Simulation summary

| compound | system | functional | remark | result |
|---|---|---|---|---|
| Si(111) surface with each topmost Si atom bonded to one H atom | etch step (*Si)3Si• + SF6(g) → (*Si)3SiF + SF5(g) (the dangling bond taking F from SF6), in-plane cell area of 1.15 nm² | RPBE//r2SCAN+rVV10 | r2SCAN+rVV10 missed its lab check on barriers; semilocal DFT tends to lower or remove radicals' barriers | activation energy from the adsorbed state 0.07 eV; transition-state energy relative to the separated reactants 0.16 eV; reverse activation barrier with respect to the adsorbed final state 1.91 eV; max(E_later − E_earlier) over all pairs of states on the reaction pathway, desorption included 0.16 eV |
| α-cristobalite SiO2(101) with single silanols (one OH per surface Si) at 4.9 per nm² | reaction O-H* + WF6 → O-WF5* + HF (first ligand exchange), surface supercell of 1.63 nm² | ωB97M-V//r2SCAN+rVV10 | r2SCAN+rVV10 missed its lab check on barriers | activation energy from the adsorbed state 0.81 eV; transition-state energy relative to the separated reactants 0.46 eV; E_b,rev referenced to the adsorbed products 0.75 eV; max(E_j − E_i) over all states i and later states j of the reaction path, including the desorbed state 0.81 eV |
| otherwise H-saturated Si(001)(2×1) | reaction SiH3CH3(g) → SiH3* + CH3* (dissociative adsorption; SiH3 goes to the Ge atom and CH3 to the Si atom) at the two atoms of one dimer (bare Si and bare Ge), surface supercell of 2.36 nm² | r2SCAN+rVV10 | this method missed its lab check on barriers | activation energy from the adsorbed state 1.37 eV; transition-state energy relative to the separated reactants 0.82 eV; ΔE‡_rev 3.00 eV; overall activation energy, largest rise from any state to a later one 1.37 eV |
| β-Si3N4(0001) with 6.0 OH and 6.0 NH per nm² | reaction O-H* + HfCp2Cl2 → O-Hf(C5H5)2Cl* + HCl (HfCp2Cl2 = dichlorobis(cyclopentadienyl)hafnium), 1.50 nm² cell | r2SCAN+rVV10 | this method missed its lab check on barriers; the saddle may be that of another motion; the slab has a lower form | activation barrier from the adsorbed state 0.84 eV; transition-state energy relative to the separated reactants 0.06 eV |